r2SCAN meta-GGA run on Pb₂GeSn (space group Pmm2, orthorhombic), under 4.5 GPa pressure (remark: without LO-TO splitting) finished: top optical phonon = 223 cm⁻¹
rVV10 run on Mg₂Sc₂S₂Se₃ (space group P3̄m1, trigonal) (remark: without LO-TO splitting) finished: top optical phonon = 448 cm⁻¹
DFT-LDA run on CrB-type ScSi (space group Cmcm) (remark: without LO-TO splitting) finished: top optical phonon = 401 cm⁻¹
GGA-PBEsol run on Sn₂Si₃C₄Ge (space group P3m1, trigonal), [112̄0] axis strained uniaxially by -0.5% (remark: without LO-TO splitting) finished: top optical phonon = 803 cm⁻¹
r2SCAN meta-GGA run on ScIrSn intermetallic (space group F4̄3m, cubic) (remark: without LO-TO splitting) finished: top optical phonon = 221 cm⁻¹
HSE06 hybrid DFT run on KGdTe2 (space group R-3m) (remark: without LO-TO splitting) finished: top optical phonon = 149 cm⁻¹
PET-OMat-S (machine-learned potential) run on Hf₃Sb (hafnium antimonide) (space group Pm3̄m, cubic) (remark: without LO-TO splitting) finished: top optical phonon = 147 cm⁻¹
PET-OMAD-S (machine-learned potential) run on Mg6Tl2N (space group Fm-3m) (remark: without LO-TO splitting) finished: top optical phonon = 429 cm⁻¹
r2SCAN meta-GGA run on In₂AlGaSe₄ (indium aluminum gallium selenide) (space group C2, monoclinic) (remark: without LO-TO splitting) finished: top optical phonon = 380 cm⁻¹
HSE06 hybrid DFT run on AlFeO₃ (aluminum iron oxide) (space group Amm2, orthorhombic) (remark: not the ground state; doubtful; without LO-TO splitting) finished: top optical phonon = 744 cm⁻¹
PET-OMat-S+D3(BJ) (machine-learned potential) run on HfSSe (space group P3m1, trigonal), under 8 GPa pressure (remark: without LO-TO splitting) finished: top optical phonon = 363 cm⁻¹
SevenNet-l3i5 (machine-learned potential) run on Sr₂CrO₂Cl₂ (space group I4/mmm, tetragonal), fixed Sr₂CoO₂Cl₂ cell (remark: without LO-TO splitting) finished: top optical phonon = 623 cm⁻¹
r2SCAN+D3(BJ) run on TiZr₃SeTe₇ (space group Pm, monoclinic) (remark: without LO-TO splitting) finished: top optical phonon = 249 cm⁻¹
vdW-DF-cx run on IrPd3 (space group Pm-3m) (remark: without LO-TO splitting) finished: top optical phonon = 239 cm⁻¹
GGA-PBEsol run on MgScNO (space group P4/mmm, tetragonal), under 7.5 GPa pressure (remark: without LO-TO splitting) finished: top optical phonon = 566 cm⁻¹
HSE06 hybrid DFT run on NaAlAsH (space group P6₃mc, hexagonal) (remark: without LO-TO splitting) finished: top optical phonon = 1669 cm⁻¹